Relaxed structures from a DFT study of these cases:
- tricarbonyl(trimethylenemethane)ruthenium adsorbed on a full inhibitor layer of butanethiol (bound by BuSH + F* → C4H9S* + HF; 4.2 per nm²) on amorphous HfO2 with 6.7 F per nm²
- the reaction [C4H9S]* + Ru(tmm)(CO)3 → [C4H9S]Ru(tmm)(CO)2* + CO (Ru(tmm)(CO)3 = tricarbonyl(trimethylenemethane)ruthenium) at a full inhibitor layer of butanethiol (bound by BuSH + F* → C4H9S* + HF; 4.2 per nm²) on amorphous HfO2 with 6.7 F per nm²
- the reaction Ru(tmm)(CO)3 → Ru(tmm)(CO)2* + CO (Ru(tmm)(CO)3 = tricarbonyl(trimethylenemethane)ruthenium) at a full inhibitor layer of butanethiol (bound by BuSH + F* → C4H9S* + HF; 4.2 per nm²) on amorphous HfO2 with 6.7 F per nm²
- tricarbonyl(trimethylenemethane)ruthenium adsorbed on a full inhibitor layer of butanethiol (bound by BuSH + F* → C4H9S* + HF; 4.2 per nm²), less one molecule per cell, on amorphous HfO2 with 6.7 F per nm²
- the reaction Ru(tmm)(CO)3 → Ru(tmm)(CO)2* + CO (Ru(tmm)(CO)3 = tricarbonyl(trimethylenemethane)ruthenium) at a full inhibitor layer of butanethiol (bound by BuSH + F* → C4H9S* + HF; 4.2 per nm²), less one molecule per cell, on amorphous HfO2 with 6.7 F per nm²
- the reaction [C4H9S]* + Ru(tmm)(CO)3 → [C4H9S]Ru(tmm)(CO)2* + CO (Ru(tmm)(CO)3 = tricarbonyl(trimethylenemethane)ruthenium) at a full inhibitor layer of butanethiol (bound by BuSH + F* → C4H9S* + HF; 4.2 per nm²), less one molecule per cell, on amorphous HfO2 with 6.7 F per nm²

They can include metastable forms and reference structures, such as a clean host or a free molecule. Learned potentials proposed many of the starting structures, and made any amorphous part.

A slab (C20F3H51Hf28O55S5), relaxed in r2SCAN+rVV10 with the first 49 atoms held:
162
Lattice="11.0452 0 0 -0.3012 10.8186 0 0 0 30" pbc="T T F"
H 3.936 6.808 6
O 4.147 7.473 6.655
H 0.503 1.544 7.021
H 2.618 3.776 7.005
O 1.034 0.885 7.479
O 1.971 3.436 7.627
H 6.892 8.544 7.691
O 1.544 9.102 7.87
O 9.528 8.735 8.066
Hf 3.057 7.979 8.209
H 4.377 10.627 8.22
O 2.018 6.307 8.3
O 4.565 9.685 8.312
O 6.901 8.257 8.61
Hf -0.088 9.996 8.559
O 10.165 4.413 8.75
Hf 2.333 1.742 8.914
O 4.261 1.958 8.916
Hf 1.026 4.792 8.981
H 6.879 6.044 8.958
O 9.872 0.572 9.287
O 6.962 5.309 9.578
O 7.571 2.533 9.751
Hf 8.725 8.243 9.782
O 1.72 0.124 9.932
Hf 5.617 9.168 10.042
O 1.548 3.061 10.13
Hf 8.717 4.309 10.109
O 3.958 7.954 10.117
Hf 5.618 2.347 10.356
O 9.403 6.454 10.389
O 10.53 9.066 10.431
O 5.564 0.263 10.567
Hf 8.797 1.012 10.78
O 7.66 9.826 10.836
O 0.983 5.385 10.872
O 5.046 4.194 10.951
O 6.887 7.56 10.973
O 9.74 2.813 11.216
Hf 6.206 5.764 11.69
O 1.466 8.172 11.661
Hf 0.733 10.249 11.7
Hf -0.152 6.857 11.828
Hf 0.517 3.438 11.92
O 7.726 4.499 11.956
O 4.279 2.079 12.061
O 6.846 1.814 12.203
Hf 3.387 7.977 12.179
O 5.192 9.052 12.168
O 9.969 0.188 12.255
O 1.006 1.501 12.348
O 4.173 6.147 12.354
O 10.274 5.041 12.6
O 2.799 10.189 12.582
Hf 5.14 0.314 12.669
Hf 7.368 8.698 12.746
Hf 4.033 3.967 12.793
O 9.392 8.116 12.805
O 2.051 4.144 13.191
O 6.811 6.855 13.41
O 6.671 10.444 13.526
Hf 7.381 3.181 13.601
O 5.776 4.39 13.618
O 0.42 9.903 13.715
O 0.395 6.84 13.922
Hf 10.764 1.076 13.979
O -0.03 3.152 14.2
O 8.834 1.795 14.287
O 2.974 8.086 14.258
O 3.804 2.803 14.541
O 4.413 0.144 14.626
Hf 10.272 5.129 14.582
Hf 10.125 8.61 14.749
Hf 2.215 10.07 14.747
O 8.272 4.743 14.811
O 7.865 8.688 14.935
O 1.553 1.199 15.036
O 6.449 1.884 15.003
Hf 1.918 3.321 15.107
Hf 7.871 0.238 15.151
Hf 7.485 6.631 15.285
O 9.567 10.529 15.343
Hf 1.901 6.821 15.403
O 3.313 5.246 15.494
O 9.49 6.824 15.593
O 0.818 5.009 15.832
O 0.883 8.596 15.83
Hf 4.651 1.666 15.944
F 5.435 6.962 15.86
H 9.825 3.118 16.559
F 5.362 3.522 16.794
F 2.901 2.74 16.862
Hf 4.561 5.378 17.027
H 1.121 0.625 17.204
S 3.03 10.596 17.224
S 6.693 0.392 17.392
H 10.819 1.895 17.353
C 9.982 2.576 17.496
H 7.738 3.738 17.642
H 9.773 5.352 17.607
H 5.452 8.999 17.589
H 9.093 1.961 17.654
S 7.007 5.996 17.764
S 2.922 7.218 17.796
C 1.779 0.338 18.021
H 7.151 9.053 18.102
C 6.185 9.558 18.173
H 0.833 9.146 18.287
H 9.862 10.588 18.325
C 7.93 4.54 18.355
C 9.416 4.823 18.497
H 0.643 7.037 18.503
H 2.004 1.234 18.604
C 10.227 3.539 18.654
H 0.243 3.798 18.702
H 1.508 5.503 18.732
C 1.566 6.581 18.872
C 0.831 10.074 18.861
H 5.677 2.86 19.081
C 10.438 10.416 19.241
H 7.488 4.257 19.313
S 3.958 4.575 19.289
H 9.583 5.498 19.341
H 9.728 8.381 19.479
H 4.128 2.189 19.582
H 9.985 3.049 19.603
C 5.745 9.688 19.618
H 4.764 10.177 19.64
C 4.819 3.024 19.735
H 10.713 0.54 19.8
H 5.03 7.66 19.768
H 1.426 9.903 19.764
C 9.777 9.311 20.054
H 6.437 10.35 20.147
C 1.815 6.928 20.33
H 6.663 7.883 20.348
C 5.669 8.344 20.333
H 8.756 9.575 20.339
H 1.778 8.012 20.464
H 2.819 6.603 20.607
H 6.862 1.676 20.995
H 10.835 6.568 20.982
H 10.336 9.103 20.971
H 0.852 5.172 21.099
C 5.264 3.097 21.189
H 5.91 3.974 21.317
C 0.805 6.256 21.251
H 5.346 0.975 21.519
C 5.998 1.845 21.649
H 4.39 3.273 21.826
C 5.137 8.485 21.753
H 4.132 8.917 21.75
H 5.08 7.517 22.253
H 5.776 9.139 22.354
C 1.074 6.588 22.713
H 1.011 7.665 22.886
H 2.077 6.266 23.002
C 6.454 1.934 23.098
H 7.13 2.779 23.245
H 6.979 1.029 23.41
H 0.359 6.101 23.377
H 5.603 2.072 23.767

A slab (C27F3H57Hf28O58RuS5), relaxed in r2SCAN+rVV10 with the first 49 atoms held:
179
Lattice="11.0452 0 0 -0.3012 10.8186 0 0 0 35" pbc="T T F"
H 3.936 6.808 6
O 4.147 7.473 6.655
H 0.503 1.544 7.021
H 2.618 3.776 7.005
O 1.034 0.885 7.479
O 1.971 3.436 7.627
H 6.892 8.544 7.691
O 1.544 9.102 7.869
O 9.528 8.735 8.066
Hf 3.057 7.979 8.209
H 4.377 10.627 8.22
O 2.018 6.307 8.3
O 4.565 9.685 8.311
O 6.901 8.257 8.61
Hf -0.088 9.996 8.559
O 10.165 4.413 8.75
Hf 2.333 1.742 8.914
O 4.261 1.958 8.916
Hf 1.026 4.792 8.981
H 6.879 6.044 8.958
O 9.872 0.572 9.287
O 6.962 5.309 9.578
O 7.571 2.533 9.751
Hf 8.725 8.243 9.782
O 1.72 0.124 9.932
Hf 5.617 9.168 10.042
O 1.548 3.061 10.13
Hf 8.717 4.309 10.109
O 3.958 7.954 10.117
Hf 5.618 2.347 10.356
O 9.403 6.454 10.389
O 10.53 9.066 10.431
O 5.564 0.263 10.567
Hf 8.797 1.012 10.78
O 7.66 9.826 10.836
O 0.983 5.385 10.872
O 5.046 4.194 10.951
O 6.887 7.56 10.973
O 9.74 2.813 11.216
Hf 6.206 5.764 11.69
O 1.466 8.172 11.661
Hf 0.733 10.249 11.7
Hf -0.152 6.857 11.828
Hf 0.517 3.438 11.92
O 7.726 4.499 11.956
O 4.279 2.079 12.061
O 6.846 1.814 12.203
Hf 3.387 7.977 12.179
O 5.192 9.052 12.168
O 9.967 0.19 12.26
O 1 1.504 12.346
O 4.165 6.146 12.353
O 10.282 5.038 12.599
O 2.798 10.19 12.584
Hf 5.135 0.313 12.676
Hf 7.368 8.704 12.742
Hf 4.029 3.961 12.786
O 9.392 8.114 12.805
O 2.047 4.151 13.21
O 6.802 6.873 13.401
O 6.665 10.445 13.534
Hf 7.375 3.181 13.598
O 5.77 4.383 13.596
O 0.42 9.904 13.722
O 0.388 6.85 13.92
Hf 10.763 1.081 13.985
O -0.034 3.154 14.226
O 8.83 1.797 14.299
O 2.973 8.077 14.264
O 3.811 2.811 14.544
O 4.403 0.127 14.643
Hf 10.264 5.129 14.583
Hf 10.12 8.603 14.749
O 8.258 4.768 14.766
Hf 2.206 10.069 14.757
O 7.87 8.689 14.926
O 1.571 1.219 15.012
O 6.436 1.88 14.988
Hf 1.926 3.342 15.122
Hf 7.864 0.242 15.158
Hf 7.499 6.634 15.273
O 9.565 10.531 15.348
Hf 1.892 6.823 15.418
O 3.272 5.19 15.603
O 9.499 6.824 15.615
F 5.415 6.563 15.719
O 0.808 5.035 15.815
O 0.88 8.577 15.845
Hf 4.649 1.659 15.948
F 5.427 3.494 16.846
F 3.008 2.815 16.887
H 9.915 3.498 16.983
H 8.155 3.738 17.017
H 1.111 1.039 17.096
Hf 4.514 5.279 17.119
S 2.879 10.663 17.252
S 6.638 0.427 17.388
H 8.853 2.236 17.611
C 9 3.315 17.56
S 6.909 6.304 17.747
H 5.385 9.041 17.653
S 3.039 7.238 17.765
C 1.645 0.591 17.93
H 9.927 0.468 18.018
H 0.263 9.557 18.049
H 9.903 5.743 18.072
C 6.069 9.649 18.247
H 7.039 9.151 18.267
O 0.972 3.773 18.43
H 0.826 7.606 18.491
H 1.971 1.39 18.589
C 0.435 10.446 18.662
C 10.445 0.302 18.967
H 6.435 3.549 18.999
C 9.137 3.909 18.951
C 9.359 5.422 18.966
C 1.667 7.108 18.978
H 1.416 6.06 19.11
C 8.096 6.249 19.135
H 8.355 7.298 19.305
H 10.624 1.295 19.396
C 1.526 3.636 19.437
H 9.955 3.418 19.476
H 8.247 3.684 19.532
H 9.114 9.297 19.522
H 0.902 10.115 19.592
H 4.499 10.208 19.582
H 5.332 2.37 19.671
S 4.349 4.555 19.651
C 5.533 9.857 19.652
C 5.737 3.372 19.817
H 9.997 5.687 19.82
C 9.259 10.313 19.903
H 7.513 5.918 19.995
H 5.02 7.792 20.008
H 8.273 10.766 20.011
H 2.443 8.763 20.102
H 6.104 10.648 20.148
C 1.997 7.781 20.295
H 2.589 0.618 20.353
H 6.636 8.236 20.52
H -0.034 8.426 20.528
C 5.598 8.586 20.491
H 7.765 1.9 20.609
H 2.749 7.197 20.834
H 4.249 1.16 20.9
H 9.699 10.227 20.9
C 3.176 1.289 20.963
Ru 2.5 3.452 21.017
C 0.734 7.941 21.137
C 6.432 3.498 21.166
H 7.09 4.372 21.163
H 0.339 6.957 21.393
H 0.583 1.474 21.529
C 7.246 2.25 21.508
H 6.562 1.442 21.792
H 5.694 3.695 21.945
C 5.104 8.812 21.913
H 4.087 9.21 21.92
C 1.932 4.904 22.057
C 2.631 1.746 22.2
C 1.236 2.075 22.154
H 1.339 9.755 22.159
H 8.995 3.242 22.311
C 0.978 8.752 22.401
H 5.742 9.528 22.439
O 8.672 6.381 22.491
C 8.607 7.505 22.454
H 5.102 7.882 22.486
C 8.261 2.491 22.616
H 8.802 1.577 22.869
H 4.519 2.49 22.924
C 3.449 2.646 22.937
O 1.574 5.603 22.903
H 0.771 2.51 23.031
H 1.725 8.271 23.035
H 0.063 8.862 22.988
H 7.774 2.855 23.524
H 3.048 3.105 23.833

A slab (C26F3H57Hf28O57RuS5), relaxed in r2SCAN+rVV10 with the first 49 atoms held:
177
Lattice="11.0452 0 0 -0.3012 10.8186 0 0 0 35" pbc="T T F"
H 3.936 6.808 6
O 4.147 7.473 6.655
H 0.503 1.544 7.021
H 2.618 3.776 7.005
O 1.034 0.885 7.479
O 1.971 3.436 7.627
H 6.892 8.544 7.691
O 1.544 9.102 7.869
O 9.528 8.735 8.066
Hf 3.057 7.979 8.209
H 4.377 10.627 8.22
O 2.018 6.307 8.3
O 4.565 9.685 8.311
O 6.901 8.257 8.61
Hf -0.088 9.996 8.559
O 10.165 4.413 8.75
Hf 2.333 1.742 8.914
O 4.261 1.958 8.916
Hf 1.026 4.792 8.981
H 6.879 6.044 8.958
O 9.872 0.572 9.287
O 6.962 5.309 9.578
O 7.571 2.533 9.751
Hf 8.725 8.243 9.782
O 1.72 0.124 9.932
Hf 5.617 9.168 10.042
O 1.548 3.061 10.13
Hf 8.717 4.309 10.109
O 3.958 7.954 10.117
Hf 5.618 2.347 10.356
O 9.403 6.454 10.389
O 10.53 9.066 10.431
O 5.564 0.263 10.567
Hf 8.797 1.012 10.78
O 7.66 9.826 10.836
O 0.983 5.385 10.872
O 5.046 4.194 10.951
O 6.887 7.56 10.973
O 9.74 2.813 11.216
Hf 6.206 5.764 11.69
O 1.466 8.172 11.661
Hf 0.733 10.249 11.7
Hf -0.152 6.857 11.828
Hf 0.517 3.438 11.92
O 7.726 4.499 11.956
O 4.279 2.079 12.061
O 6.846 1.814 12.203
Hf 3.387 7.977 12.179
O 5.192 9.052 12.168
O 9.967 0.191 12.26
O 1 1.504 12.346
O 4.165 6.146 12.355
O 10.282 5.038 12.6
O 2.798 10.19 12.584
Hf 5.136 0.313 12.675
Hf 7.368 8.703 12.742
Hf 4.029 3.961 12.786
O 9.392 8.115 12.805
O 2.047 4.151 13.211
O 6.801 6.873 13.402
O 6.666 10.445 13.533
Hf 7.376 3.181 13.598
O 5.77 4.381 13.596
O 0.42 9.905 13.722
O 0.388 6.851 13.92
Hf 10.763 1.081 13.986
O -0.034 3.155 14.228
O 8.831 1.796 14.3
O 2.974 8.077 14.263
O 3.81 2.811 14.544
O 4.403 0.128 14.641
Hf 10.263 5.129 14.584
Hf 10.121 8.603 14.748
O 8.257 4.77 14.766
Hf 2.206 10.07 14.756
O 7.869 8.689 14.926
O 1.571 1.22 15.014
O 6.436 1.877 14.986
Hf 1.926 3.344 15.123
Hf 7.865 0.239 15.158
Hf 7.497 6.635 15.276
O 9.566 10.53 15.348
Hf 1.893 6.824 15.417
O 3.269 5.188 15.6
O 9.498 6.824 15.615
F 5.413 6.55 15.716
O 0.806 5.036 15.817
O 0.881 8.577 15.844
Hf 4.651 1.66 15.947
F 5.436 3.495 16.841
F 3.016 2.829 16.891
H 9.912 3.476 16.998
H 8.159 3.763 17.011
H 1.13 1.067 17.105
Hf 4.51 5.273 17.118
S 2.882 10.666 17.249
S 6.637 0.422 17.383
H 8.808 2.25 17.627
C 8.986 3.324 17.567
H 5.376 9.042 17.672
S 6.903 6.313 17.751
S 3.043 7.241 17.762
C 1.658 0.604 17.935
H 9.945 0.522 18.006
H 0.254 9.581 18.033
H 9.895 5.75 18.054
H 7.027 9.154 18.293
C 6.059 9.655 18.261
O 0.962 3.768 18.439
H 0.821 7.61 18.46
H 1.992 1.392 18.603
C 0.434 10.463 18.655
C 10.452 0.332 18.957
H 6.423 3.514 19
C 9.122 3.929 18.954
C 9.358 5.439 18.956
C 1.656 7.111 18.958
H 1.402 6.063 19.088
C 8.103 6.278 19.131
H 8.369 7.327 19.278
H 10.639 1.314 19.406
C 1.517 3.643 19.447
H 9.932 3.433 19.488
H 8.226 3.718 19.53
H 9.091 9.333 19.465
S 4.348 4.549 19.649
H 0.892 10.118 19.584
H 4.482 10.241 19.573
H 5.311 2.356 19.691
C 5.515 9.891 19.658
C 5.725 3.356 19.821
H 10.005 5.707 19.801
C 9.245 10.338 19.869
H 7.53 5.965 20.005
H 8.265 10.804 19.975
H 5.011 7.83 20.052
H 2.41 8.77 20.089
H 6.082 10.693 20.14
C 1.968 7.786 20.279
H 2.542 0.626 20.396
H -0.073 8.403 20.482
C 5.57 8.642 20.53
H 7.78 1.913 20.615
H 6.609 8.299 20.601
H 2.72 7.208 20.825
H 4.211 1.153 20.933
H 9.677 10.227 20.867
C 3.14 1.298 20.996
Ru 2.495 3.47 21.027
C 0.694 7.937 21.106
C 6.424 3.492 21.167
H 7.073 4.373 21.157
H 0.308 6.952 21.372
C 7.249 2.254 21.511
H 0.551 1.526 21.567
H 6.57 1.438 21.786
H 5.686 3.684 21.947
C 5.027 8.908 21.928
H 4.004 9.29 21.888
C 1.965 4.945 22.056
H 1.246 9.776 22.116
C 2.605 1.776 22.228
C 1.214 2.124 22.183
H 8.985 3.252 22.332
C 0.909 8.766 22.364
H 5.635 9.655 22.446
H 5.021 8.001 22.536
C 8.25 2.499 22.63
H 8.793 1.588 22.89
H 4.505 2.499 22.941
O 1.641 5.663 22.9
H -0.011 8.853 22.945
C 3.437 2.673 22.953
H 1.665 8.31 23.006
H 0.758 2.576 23.056
H 7.752 2.862 23.533
H 3.045 3.148 23.844

A slab (C23F4H48Hf28O58RuS4), relaxed in r2SCAN+rVV10 with the first 49 atoms held:
166
Lattice="11.0452 0 0 -0.3012 10.8186 0 0 0 35" pbc="T T F"
H 3.936 6.808 6
O 4.147 7.473 6.655
H 0.503 1.544 7.021
H 2.618 3.776 7.005
O 1.034 0.885 7.479
O 1.971 3.436 7.627
H 6.892 8.544 7.691
O 1.544 9.102 7.869
O 9.528 8.735 8.066
Hf 3.057 7.979 8.209
H 4.377 10.627 8.22
O 2.018 6.307 8.3
O 4.565 9.685 8.311
O 6.901 8.257 8.61
Hf -0.088 9.996 8.559
O 10.165 4.413 8.75
Hf 2.333 1.742 8.914
O 4.261 1.958 8.916
Hf 1.026 4.792 8.981
H 6.879 6.044 8.958
O 9.872 0.572 9.287
O 6.962 5.309 9.578
O 7.571 2.533 9.751
Hf 8.725 8.243 9.782
O 1.72 0.124 9.932
Hf 5.617 9.168 10.042
O 1.548 3.061 10.13
Hf 8.717 4.309 10.109
O 3.958 7.954 10.117
Hf 5.618 2.347 10.356
O 9.403 6.454 10.389
O 10.53 9.066 10.431
O 5.564 0.263 10.567
Hf 8.797 1.012 10.78
O 7.66 9.826 10.836
O 0.983 5.385 10.872
O 5.046 4.194 10.951
O 6.887 7.56 10.973
O 9.74 2.813 11.216
Hf 6.206 5.764 11.69
O 1.466 8.172 11.661
Hf 0.733 10.249 11.7
Hf -0.152 6.857 11.828
Hf 0.517 3.438 11.92
O 7.726 4.499 11.956
O 4.279 2.079 12.061
O 6.846 1.814 12.203
Hf 3.387 7.977 12.179
O 5.192 9.052 12.168
O 9.97 0.191 12.254
O 1.008 1.502 12.353
O 4.174 6.147 12.355
O 10.275 5.039 12.599
O 2.799 10.194 12.584
Hf 5.133 0.312 12.677
Hf 7.365 8.697 12.744
Hf 4.034 3.962 12.8
O 9.392 8.116 12.801
O 2.052 4.137 13.197
O 6.818 6.85 13.412
O 6.667 10.439 13.524
Hf 7.385 3.179 13.597
O 5.778 4.387 13.623
O 0.418 9.908 13.711
O 0.398 6.838 13.912
Hf 10.765 1.078 13.982
O -0.03 3.154 14.206
O 8.839 1.798 14.291
O 2.981 8.089 14.252
O 4.409 0.158 14.638
O 3.804 2.798 14.557
Hf 10.281 5.126 14.58
Hf 10.126 8.61 14.742
O 8.283 4.742 14.807
Hf 2.203 10.088 14.752
O 7.871 8.685 14.933
O 6.454 1.882 14.994
Hf 7.881 0.233 15.143
O 1.54 1.2 15.059
Hf 1.92 3.309 15.119
Hf 7.502 6.628 15.284
O 9.571 10.526 15.336
Hf 1.901 6.833 15.386
O 3.325 5.253 15.489
O 9.501 6.824 15.593
O 0.83 5.016 15.832
O 0.887 8.593 15.809
F 5.468 6.978 15.876
Hf 4.682 1.687 15.97
H 10.265 2.959 16.683
F 5.375 3.54 16.769
F 2.895 2.777 16.891
Hf 4.568 5.414 17
S 3.138 10.546 17.151
H 7.92 3.704 17.324
S 6.78 0.415 17.396
H 5.494 9.048 17.608
H 0.089 10.49 17.587
H 0.07 1.782 17.685
H 9.356 1.838 17.688
C 10.258 2.455 17.656
H 9.885 5.264 17.677
S 2.98 7.299 17.742
S 7.062 5.892 17.757
H 7.195 9.063 18.125
C 7.997 4.376 18.179
C 6.243 9.593 18.185
H 0.865 9.123 18.333
C 2.28 0.135 18.503
H 2.113 1.213 18.475
C 9.442 4.71 18.514
C 0.67 10.189 18.465
H 0.776 6.861 18.575
F 4.059 4.746 18.743
C 10.293 3.472 18.793
H 8.942 10.255 18.84
H 1.848 5.476 18.869
C 1.773 6.562 18.914
H 0.278 3.8 18.96
H 7.485 3.91 19.025
O 4.596 2.021 19.109
H 9.468 5.388 19.374
H 9.598 8.707 19.388
H 2.519 10.727 19.428
C 5.802 9.746 19.63
C 9.522 9.772 19.632
H 4.803 10.196 19.647
H 9.965 2.993 19.722
C -0.146 10.41 19.735
H 5.144 7.71 19.824
H 0.047 0.665 19.929
C 5.017 2.304 20.134
H 6.472 10.444 20.145
C 2.05 7.079 20.314
H 2.045 8.175 20.302
H 5.747 5.263 20.391
H 6.784 7.981 20.373
C 5.778 8.416 20.372
H 3.062 6.78 20.61
H 8.957 9.868 20.561
H 0.4 10 20.593
H 0.035 6.891 21.043
H 3.55 4.63 21.246
C 6.183 4.937 21.327
H 1.034 5.476 21.331
C 1.042 6.573 21.338
H 7.229 5.174 21.485
O 8.448 1.642 21.644
C 7.387 2.068 21.732
C 5.27 8.572 21.799
H 4.253 8.971 21.812
Ru 5.636 2.825 21.861
C 4.012 4.331 22.178
H 5.26 7.616 22.327
H 5.9 9.262 22.367
C 5.335 4.79 22.469
C 1.359 7.083 22.737
C 4.811 1.395 22.825
H 1.338 8.175 22.766
H 3.348 4.093 23
H 2.359 6.767 23.046
O 4.283 0.58 23.432
H 0.645 6.714 23.475
C 5.952 4.194 23.613
H 6.992 4.415 23.82
H 5.336 3.953 24.471

A slab (C23F4H48Hf28O58RuS4), relaxed in r2SCAN+rVV10 with the first 49 atoms held:
166
Lattice="11.0452 0 0 -0.3012 10.8186 0 0 0 35" pbc="T T F"
H 3.936 6.808 6
O 4.147 7.473 6.655
H 0.503 1.544 7.021
H 2.618 3.776 7.005
O 1.034 0.885 7.479
O 1.971 3.436 7.627
H 6.892 8.544 7.691
O 1.544 9.102 7.869
O 9.528 8.735 8.066
Hf 3.057 7.979 8.209
H 4.377 10.627 8.22
O 2.018 6.307 8.3
O 4.565 9.685 8.311
O 6.901 8.257 8.61
Hf -0.088 9.996 8.559
O 10.165 4.413 8.75
Hf 2.333 1.742 8.914
O 4.261 1.958 8.916
Hf 1.026 4.792 8.981
H 6.879 6.044 8.958
O 9.872 0.572 9.287
O 6.962 5.309 9.578
O 7.571 2.533 9.751
Hf 8.725 8.243 9.782
O 1.72 0.124 9.932
Hf 5.617 9.168 10.042
O 1.548 3.061 10.13
Hf 8.717 4.309 10.109
O 3.958 7.954 10.117
Hf 5.618 2.347 10.356
O 9.403 6.454 10.389
O 10.53 9.066 10.431
O 5.564 0.263 10.567
Hf 8.797 1.012 10.78
O 7.66 9.826 10.836
O 0.983 5.385 10.872
O 5.046 4.194 10.951
O 6.887 7.56 10.973
O 9.74 2.813 11.216
Hf 6.206 5.764 11.69
O 1.466 8.172 11.661
Hf 0.733 10.249 11.7
Hf -0.152 6.857 11.828
Hf 0.517 3.438 11.92
O 7.726 4.499 11.956
O 4.279 2.079 12.061
O 6.846 1.814 12.203
Hf 3.387 7.977 12.179
O 5.192 9.052 12.168
O 9.968 0.194 12.257
O 1.006 1.503 12.357
O 4.174 6.146 12.354
O 10.279 5.038 12.604
O 2.796 10.195 12.584
Hf 5.133 0.312 12.675
Hf 7.365 8.698 12.746
Hf 4.031 3.964 12.798
O 9.39 8.116 12.804
O 2.047 4.134 13.195
O 6.819 6.849 13.412
O 6.669 10.439 13.528
Hf 7.386 3.18 13.594
O 5.777 4.383 13.624
O 0.418 9.905 13.712
O 0.392 6.845 13.913
Hf 10.765 1.075 13.987
O -0.032 3.151 14.224
O 2.982 8.091 14.248
O 8.839 1.797 14.299
O 3.796 2.788 14.541
O 4.411 0.139 14.636
Hf 10.282 5.127 14.586
Hf 10.125 8.607 14.745
O 8.283 4.741 14.802
Hf 2.2 10.087 14.76
O 7.869 8.684 14.938
O 6.453 1.876 14.983
O 1.542 1.193 15.065
Hf 1.918 3.308 15.118
Hf 7.879 0.234 15.151
Hf 7.498 6.628 15.285
O 9.57 10.523 15.34
Hf 1.905 6.835 15.381
O 3.328 5.245 15.459
O 9.499 6.822 15.601
O 0.839 5.025 15.825
O 0.892 8.598 15.813
Hf 4.681 1.679 15.945
F 5.462 6.991 15.87
F 5.367 3.518 16.762
H 9.832 2.66 16.858
F 2.917 2.762 16.881
Hf 4.561 5.405 16.975
H 8.018 3.762 17.11
S 3.162 10.561 17.179
S 6.79 0.431 17.421
H 0.33 3.172 17.568
H 5.523 9.046 17.567
C 10.489 2.55 17.729
S 7.051 5.846 17.742
S 2.963 7.266 17.744
H 0.15 10.414 17.669
H 10.804 1.508 17.76
C 7.857 4.24 18.077
H 7.231 9.057 18.07
C 6.273 9.575 18.158
H 2.096 1.256 18.441
H 9.832 5.06 18.384
H 0.715 6.893 18.449
C 2.322 0.193 18.533
H 0.996 9.122 18.466
H 7.134 3.638 18.626
H 1.664 5.405 18.633
C 0.75 10.182 18.554
F 4.006 4.67 18.674
C 1.669 6.482 18.796
C 9.139 4.364 18.876
H 9.012 10.379 18.937
C 9.792 2.987 19.013
H 9.025 2.254 19.289
H 9.603 8.789 19.43
H 2.889 0.048 19.459
H 5.215 2.822 19.48
C 5.84 9.668 19.609
H 5.054 7.669 19.691
C 9.578 9.847 19.709
H 4.874 10.186 19.651
H 10.52 3.006 19.827
C -0.062 10.42 19.824
H 8.91 4.785 19.859
H 0.182 0.675 20.034
H 6.559 10.284 20.161
C 1.896 6.82 20.26
H 6.689 7.812 20.302
C 5.713 8.308 20.287
H 5.93 1.391 20.393
C 5.614 2.424 20.405
O 1.895 3.422 20.405
H 2.114 7.89 20.361
H 5.297 5.083 20.475
H 2.782 6.285 20.618
H 9.025 9.932 20.647
H 0.463 9.973 20.676
H -0.171 7.075 20.785
H 0.401 5.426 20.939
C 2.803 3.307 21.093
C 0.681 6.469 21.114
C 6.233 3.321 21.334
C 5.673 4.634 21.385
C 5.158 8.44 21.699
H 4.175 8.915 21.688
Ru 4.353 2.979 22.158
H 6.018 5.307 22.161
H 5.046 7.468 22.181
H 5.811 9.052 22.327
H 6.863 1.71 22.645
C 6.542 2.744 22.607
C 0.941 6.698 22.596
C 3.793 1.236 22.696
H 1.205 7.74 22.791
H 1.772 6.08 22.946
O 3.462 0.19 23.025
H 0.066 6.454 23.2
H 6.911 3.387 23.397
C 3.818 3.895 23.753
O 3.527 4.472 24.697
